First-principles data

- Ti2TeS2 in P21/m: r2SCAN average Bader volume of Ti 10.1 Å^3, average Bader volume of Te 33.0 Å^3, average Bader volume of S 24.1 Å^3
- tetragonal HfFeAs in P4/nmm, tetragonal: r2SCAN average Bader volume of Hf 14.8 Å^3, average Bader volume of Fe 12.1 Å^3, average Bader volume of As 20.2 Å^3
- orthorhombic Ti6WRu5 in Immm, orthorhombic: r2SCAN average Bader volume of Ti 9.3 Å^3, average Bader volume of W 20.3 Å^3, average Bader volume of Ru 19.9 Å^3
- Li2Mn3PuS6 in C2/m: r2SCAN average Bader volume of Li 3.8 Å^3, average Bader volume of Mn 11.2 Å^3, average Bader volume of Pu 18.5 Å^3, average Bader volume of S 26.4 Å^3
- Sr5PbO6 in C2/m: r2SCAN average Bader volume of Sr 16.8 Å^3, average Bader volume of Pb 22.8 Å^3, average Bader volume of O 16.6 Å^3
- orthorhombic PdPt14Ge in Cmmm, orthorhombic: r2SCAN average Bader volume of Pd 13.9 Å^3, average Bader volume of Pt 15.8 Å^3, average Bader volume of Ge 12.2 Å^3
- triclinic CuSc6I10 in P-1, triclinic: r2SCAN+rVV10 average Bader volume of Cu 30.7 Å^3, average Bader volume of Sc 12.4 Å^3, average Bader volume of I 43.6 Å^3
- hexagonal Zr5Ga3 in P6_3/mcm, hexagonal: r2SCAN average Bader volume of Zr 17.8 Å^3, average Bader volume of Ga 24.8 Å^3